Y11Nb3O24 (P1), (2-11) surface, ending in 2 O over 6 O and, on the other side, ending in O over 2 O, O and 2 O
functional: DFT (r2SCAN)
mean surface energy: 1.08 J/m²
mean tensile surface stress averaged over directions: 2.2 N/m

GaMnNi2 (I4/mmm), (101) surface plane, outermost layer Mn, subsurface Ni and, on the other side, outermost layer Ni, subsurface Ga
functional: DFT (r2SCAN)
mean surface energy: 2.06 J/m²
mean tensile surface stress averaged over directions: 2.5 N/m

BaSn2Zn2 (P4/nmm), (001) surface plane, outermost layer Ba, subsurface Sn and, on the other side, outermost layer Zn, subsurface 2 Sn
functional: DFT (r2SCAN)
mean surface energy: 0.77 J/m²
mean tensile surface stress averaged over directions: -0.5 N/m

Ba6N6OOs2 (R-3), (01-12) surface plane, outermost layer half a plane of Ba, subsurface O and, on the other side, outermost layer half a plane of Ba, subsurface 2 N
functional: DFT (r2SCAN)
mean surface energy: 0.65 J/m²
mean tensile surface stress averaged over directions: -0.1 N/m

NiPt5 (P4/mmm), (100) surface, ending in NiPt2 over 3 Pt and, on the other side, ending in 3 Pt over NiPt2
functional: DFT (r2SCAN)
mean surface energy: 2.13 J/m²
mean tensile surface stress averaged over directions: 2.3 N/m

Ta3W (P4/mmm), (110) surface plane, outermost layer half a plane of TaW, subsurface 2 Ta
functional: DFT (r2SCAN)
mean surface energy: 3.20 J/m²
mean tensile surface stress averaged over directions: 2.6 N/m

HfMg3Sc4 (P4/mmm), (100) surface plane, outermost layer 4 Sc, subsurface Mg3Hf and, on the other side, outermost layer Mg3Hf, subsurface 4 Sc
functional: DFT (r2SCAN)
mean surface energy: 1.38 J/m²
mean tensile surface stress averaged over directions: 1.1 N/m

BaNbO6V (P3), (10-10) surface plane, outermost layer half a plane of BaO2, subsurface Nb and, on the other side, outermost layer half a plane of BaO2, subsurface V
functional: DFT (r2SCAN)
mean surface energy: 0.59 J/m²
empty surface states below conduction bottom: 0.24 eV
mean tensile surface stress averaged over directions: -0.6 N/m

La4Bi3 (I-43d), (110) surface, ending in Bi over La and, on the other side, ending in La over Bi
functional: r²SCAN+rVV10
mean surface energy: 0.95 J/m²
mean tensile surface stress averaged over directions: 0.4 N/m

Ni2ScSn2Ti (R3m), (01-12) surface plane, outermost layer ScTi, subsurface 2 Ni and, on the other side, outermost layer 2 Sn, subsurface 2 Ni
functional: DFT (r2SCAN)
mean surface energy: 1.63 J/m²
mean tensile surface stress averaged over directions: 0.3 N/m

CdHg2Te3 (Cc), (110) surface plane, outermost layer Hg, subsurface Te, Hg, Te and Cd and, on the other side, outermost layer Te, subsurface Hg, Te, Hg, Te and Cd
functional: r²SCAN+rVV10
mean surface energy: 0.37 J/m²
mean tensile surface stress averaged over directions: 0.1 N/m

Co3Ga2Mn (P-3m1), (0001) surface plane, outermost layer half a plane of Co, subsurface Ga and Co and, on the other side, outermost layer half a plane of Co, subsurface Ga
functional: DFT (r2SCAN)
mean surface energy: 1.81 J/m²
mean tensile surface stress averaged over directions: 2.2 N/m

Bi8Se7 (P-3m1), (0001) surface, ending in Bi over Bi, Se, Bi, Se, Bi, Se, Bi, Bi, Se, Bi, Se, Bi, Se, Se, Bi, Se, Bi, Se, Bi, Bi, Se, Bi, Se, Bi, Se, Bi, Bi, Se, Bi, Se, Bi, Se and Se and, on the other side, ending in Se over Bi, Se, Bi, Se, Bi, Bi, Se, Bi, Se, Bi, Se, Se, Bi, Se, Bi, Se, Bi, Bi, Se, Bi, Se, Bi, Se, Bi, Bi, Se, Bi, Se, Bi, Se and Se
functional: r²SCAN+rVV10
mean surface energy: 0.21 J/m²
cleavage energy: 26.0 meV/Å²
mean tensile surface stress averaged over directions: 0.7 N/m

Al5Ir2 (P63/mmc), (0001) surface plane, outermost layer Al, subsurface 3 Al and, on the other side, outermost layer 3 Al, subsurface Ir4Al3
functional: DFT (r2SCAN)
mean surface energy: 1.48 J/m²
mean tensile surface stress averaged over directions: 1.1 N/m

ordered Cd0.5Zn0.5Te (Cm), (30-1) surface plane, outermost layer ZnTe (out of CdZnTe2), subsurface CdZnTe2 and, on the other side, outermost layer CdTe (out of CdZnTe2), subsurface CdZnTe2
functional: r²SCAN+rVV10
mean surface energy: 0.49 J/m²
filled surface states above valence top: 0.34 eV
mean tensile surface stress averaged over directions: 0.1 N/m

delafossite AgO2Rh (R-3m), (0001) surface plane, outermost layer Ag, subsurface O and, on the other side, outermost layer O, subsurface Rh
functional: DFT (r2SCAN)
mean surface energy: 1.15 J/m²
mean tensile surface stress averaged over directions: 1.8 N/m

In3Mg5 (Fmmm), (001) surface plane, outermost layer MgIn, subsurface 2 Mg and, on the other side, outermost layer 2 Mg, subsurface In
functional: DFT (r2SCAN)
mean surface energy: 0.71 J/m²
mean tensile surface stress averaged over directions: 0.8 N/m

C14H14CoN2O8 (P-1), (001) surface plane, outermost layer half a plane of O, subsurface H and Co and, on the other side, outermost layer half a plane of O, subsurface H
functional: r²SCAN+rVV10
mean surface energy: 0.59 J/m²
mean tensile surface stress averaged over directions: 0.0 N/m

Ba2Sr3InAl5 (P-6m2), (10-10) surface, ending in half a plane of Ba over 2 Al and, on the other side, ending in half a plane of Ba over Sr2InAl
functional: DFT (r2SCAN)
mean surface energy: 0.72 J/m²
mean tensile surface stress averaged over directions: 0.4 N/m

EuFe4P12 (Im-3), (211) surface plane, outermost layer P, subsurface EuFe2 and, on the other side, outermost layer P, subsurface P and P
functional: DFT (r2SCAN)
mean surface energy: 1.71 J/m²
mean tensile surface stress averaged over directions: -0.3 N/m

Y2Zn2Zr3 (R3m), (10-11) surface plane, outermost layer Zr, subsurface Y and, on the other side, outermost layer Zn, subsurface Y
functional: DFT (r2SCAN)
mean surface energy: 1.52 J/m²
mean tensile surface stress averaged over directions: 1.7 N/m

BaSrAg2 (Amm2), (011) surface, ending in half a plane of Sr over Ba and, on the other side, ending in half a plane of Sr over Ag
functional: DFT (r2SCAN)
mean surface energy: 0.57 J/m²
mean tensile surface stress averaged over directions: 0.3 N/m

B20 manganese monogermanide, (111) surface plane, outermost layer half a plane of Ge, subsurface 3 Mn and, on the other side, outermost layer half a plane of Ge, subsurface Mn
functional: DFT (r2SCAN)
mean surface energy: 1.17 J/m²
mean tensile surface stress averaged over directions: 0.6 N/m

AgMg2Sc (F-43m), (100) surface plane, outermost layer ScMg, subsurface MgAg and, on the other side, outermost layer MgAg, subsurface ScMg
functional: DFT (r2SCAN)
mean surface energy: 1.14 J/m²
mean tensile surface stress averaged over directions: 1.6 N/m